Simulation summary

- clean silver (111) surface, ordered monolayer of the alkyne C8H6 (R-C≡CH → RCC* + ½ H2, R = phenyl), coverage 3.47 molecules nm⁻², 1 per surface cell: rev-vdW-DF2 (remark: this kind of calculation missed its lab check; such tilts were far too large) tail-group tilt (from surface normal) 37 deg
- bare RuO$_{2}$(110) surface, ordered monolayer of the carboxylic acid C9H18O2 (R-COOH → RCOO* + H*, R = octyl, H* on a surface anion), coverage 2.55 molecules nm⁻², 1 per surface cell: rev-vdW-DF2 (remark: this kind of calculation missed its lab check; r2SCAN+rVV10's magnetism here may be an artefact; such tilts were far too large; without spin, though the layer may be magnetic) tail-group tilt (from surface normal) 65 deg
- 4H-SiC(0001) slab whose top Si atoms each carry one OH, ordered monolayer of the aminosilane C16H21NSi (O-H* + R-SiMe2(NMe2) → O-SiMe2R* + HNMe2, R = biphenyl-4-yl), coverage 2.44 molecules nm⁻², 1 per surface cell: rev-vdW-DF2 (remark: this kind of calculation missed its lab check; on the hexagonally stacked one of this polytype's two terraces; such tilts were far too large) tail-group tilt (from surface normal) 53 deg
- bare Pd(111), ordered monolayer of the carboxylic acid C19H38O2 (R-COOH → RCOO* + ½ H2, R = octadecyl), 3.81 molecules per nm², 1 per cell: rev-vdW-DF2 (remark: this kind of calculation missed its lab check; r2SCAN+rVV10's magnetism here may be an artefact; such tilts were far too large) tail-group tilt (from surface normal) 48 deg
- clean iridium (111) surface, ordered monolayer of the phosphonic acid C11H23O3P (R-PO(OH)2 → RPO3H* + ½ H2, R = undec-10-enyl), coverage 3.93 molecules nm⁻², 1 per surface cell: rev-vdW-DF2 (remark: this kind of calculation missed its lab check; such tilts were far too large) tail-group tilt (from surface normal) 48 deg